Compound, Case, Functional, Remark, Migration energy barrier E_m within the (0 0 1) plane [eV]
aluminium nitride (AlN), "migration of the Y_{Al}–V_{Al} pair, q = -3", RPA+ on HSE06's orbitals, this method missed its lab check, 2.85